Calculated properties

Calculations on the (010) surface of Nb2SC (Imm2) (7.9 Å film) with BLYP yield a work function of 3.8 eV. Calculations on the (11-20) face of Ti2NO (R-3m) (film thickness 9.0 Å) with BLYP yield a work function of 3.0 eV. Calculations on a film, in (010) orientation, of MnNb (parent-cubic {110} orientation, thickness of about 11 Å, with replacement of the outermost manganese by titanium) with GGA-PBEsol yield a work function of 4.7 eV. Calculations on a 2D sheet of beta-triniobium octabromide (1 ML) with PBE+D3(BJ) yield a work function of 4.4 eV.